First-principles data

| formula | functional | remark | result |
|---|---|---|---|
| BaNbO3(111) on an InGaO3(0001) substrate | r²SCAN+rVV10 with HSE06 band edges | this method failed a lab check: a barrier's change between two metals on one substrate | barrier height ΦBn -0.20 eV; barrier height ΦBp 3.50 eV |
| interface between Rh(111) and orthorhombic perovskite-structured LaInO3(100) | r²SCAN+rVV10 with HSE06 band edges | - | barrier height ΦBn 1.85 eV |
| monolayer PdSe2 on TiSe2 | r²SCAN+rVV10 with HSE06 band edges | this method failed a lab check: a barrier's change between two contacts, against spectra | barrier height ΦBn 1.593 eV; barrier height ΦBp 0.652 eV |
| Sb2Te(0001) on an AlGaN2(100) [wurtzite (11-20)] substrate | r²SCAN+rVV10 with HSE06 band edges | this method failed a lab check: a barrier's change between two metals on one substrate | barrier height ΦBn 2.23 eV; barrier height ΦBp 2.16 eV |
| monolayer WS2 with a Zr0.1Hf0.9O2 overlayer | r²SCAN with hybrid band edges | a learned potential made the glass; this method failed its lab check | electron barrier from WS2 into Zr0.1Hf0.9O2 2.044 eV; hole barrier from WS2 into Zr0.1Hf0.9O2 1.991 eV |
| I4/mmm TiAl3(112) on R-3m RbLuSe2(10-14) | r²SCAN+rVV10 with HSE06 band edges | this method failed a lab check: a barrier's change between two metals on one substrate | barrier height ΦBn 0.89 eV; barrier height ΦBp 1.76 eV |
| P4/mmm CoPt(001) on I-42m Cu2CdSnTe4(001) | r²SCAN+rVV10 with HSE06 band edges | this method failed a lab check: a barrier's change between two metals on one substrate | barrier height ΦBn 0.26 eV; barrier height ΦBp 0.25 eV |
| Nb3Rh/diamond(001) interface | r²SCAN with HSE06 band edges | this method failed its lab check | barrier height ΦBn 3.78 eV; barrier height ΦBp 1.52 eV |
| amorphous Zr0.8Dy0.2O1.9 on InGaAs2 | r²SCAN with hybrid band edges | a learned potential made the glass; this method failed its lab check; 4f levels left out | electron barrier from InGaAs2 into Zr0.8Dy0.2O1.9 2.407 eV; hole barrier from InGaAs2 into Zr0.8Dy0.2O1.9 2.639 eV |
| Y(0001)–monolayer MoTe2 interface | r²SCAN+rVV10 with HSE06 band edges | this method failed a lab check: a barrier's change between two contacts, against spectra | barrier height ΦBn 0.703 eV; barrier height ΦBp 0.673 eV |
| TaTe2/β-Ga2O3(001) interface | r²SCAN with HSE06 band edges | this method failed its lab check | barrier height ΦBn 0.30 eV; barrier height ΦBp 3.88 eV |
| TiAl/Ga2AsSb(001) interface | r²SCAN with HSE06 band edges | this method failed a lab check: a barrier's change between two contacts on one III–V crystal; this method failed a lab check: a barrier's change between two nitrides or other such compounds on Si or Ge | barrier height ΦBn 0.13 eV; barrier height ΦBp 0.28 eV |
| HfOs/Si(001) interface | r²SCAN with HSE06 band edges | this method failed its lab check | barrier height ΦBn 0.33 eV; barrier height ΦBp 0.79 eV |
| ZrNi2Ga/InAs(001) interface | r²SCAN with HSE06 band edges | this method failed its lab check | barrier height ΦBn -0.60 eV; barrier height ΦBp 0.84 eV |
| Si with a Hf0.6Ga0.4O1.8 overlayer | r²SCAN with hybrid band edges | a learned potential made the glass; this method failed its lab check | electron barrier from Si into Hf0.6Ga0.4O1.8 0.793 eV; hole barrier from Si into Hf0.6Ga0.4O1.8 3.866 eV |
| IrSn2/AlN(0001) interface | r²SCAN with HSE06 band edges | this method failed its lab check | barrier height ΦBn 2.53 eV; barrier height ΦBp 3.08 eV |